Si (elemental silicon), nearest-neighbor Si_i–B_Si pair, total spin moment of 0 μB in the +1 charge state and 1 μB in the 0 charge state
functional: DD-r2SCAN
remark: one charge is never the lowest (negative U)
charge-state transition level (1+/0) referenced to the VBM: 0.89 eV
charge-state transition level (1+/0) under the CBM: 0.25 eV

a single Co adatom on Ir(111) under 1.5% of biaxial compression
functional: transition-state theory on r2SCAN+rVV10
remark: not checked against measurements
adatom hop rate per path along the easy diffusion direction at 25 °C: 1.6e+09 s⁻¹
adatom hop rate per path along the easy diffusion direction at 100 °C: 7e+09 s⁻¹
adatom hop rate per path along the easy diffusion direction at 250 °C: 3.7e+10 s⁻¹
adatom hop rate per path along the easy diffusion direction at 400 °C: 9.2e+10 s⁻¹

As2Se3 glass, one triplet O2 molecule, saddle-point configuration at one amorphous cell's bottleneck, nearest atom 1.79 Å from the bottleneck center in the gas-free matrix, minimum penetrant–matrix distance O–Se 2.81 Å
functional: r2SCAN+rVV10
remark: a learned potential made the glass; the search can miss sites where the gas takes an electron or reacts; a lower path may be missing; the top is approximate, as no saddle converged
Bader charge q_mol of the molecule: -0.17 e
ratio of the molecule's spin magnetic moment to its gas-phase value: 0.92
intramolecular bond distance: 1.235 Å
largest single-atom displacement of the glass network: 2.13 Å
energy cost of deforming the glass: 0.63 eV

W (Im-3m), Pt on W's site at the ⟨100⟩ edge dislocation, Burgers vector ⟨100⟩, line along ⟨011⟩, glide plane (011), one defect per 8.9 Å of line
functional: DFT (PBEsol)
shortest interatomic distance to Pt at the core: 2.58 Å
Löwdin charge on Pt at the dislocation core: 0.43 e
distance r from the core center, most stable site: 1.6 Å
percentage excess in Voronoi volume at its preferred site in the pristine core: -5.7 %

RhSi (Pnma), Nb on Si's site
functional: RPBE on r2SCAN geometries
remark: not checked against measurements
Nb impurity formation energy, referenced to bulk Nb and bulk Si: 2.24 eV

the reaction MoO(Cp)* → Mo(Cp)* + O* on Mo(321)
functional: harmonic transition-state theory on rev-vdW-DF2
remark: this method missed its lab check on barriers; an adsorbate's ring lies on the surface, and has nearly left its metal
log10 k_f(200 °C) in s⁻¹: 8.6
log10 k_f(300 °C) in s⁻¹: 9.3
log10 k_f(400 °C) in s⁻¹: 9.9

LiF(100), ligand transfer F* + HI → I* + HF, which hands I to a top Li atom (originally bonded to 5 F), 1.18 nm² cell
functional: r2SCAN+rVV10
remark: this method missed its lab check on barriers; no saddle was found; the ligand ends on another atom
activation energy from the adsorbed state: 0.74 eV

polar orthorhombic (Pca21) ZrO2 with La on 6.25% of the cation sites and Ta on 6.25% of the cation sites, (001) film at +2% biaxial strain, one quasi-random Zr28La2Ta2O64 cell, uniform polarization reversal with oxygen crossing the cation planes, through Pbcm
functional: r2SCAN+rVV10
remark: not checked against measurements
transition-state energy for polarization switching, relative to the initial polar state: 137.1 meV per formula unit
reaction energy of polarization switching, E_final − E_initial, without dopant rearrangement: -0.9 meV per formula unit
P_s = ΔP/2 along the c axis: 72.0 μC cm⁻²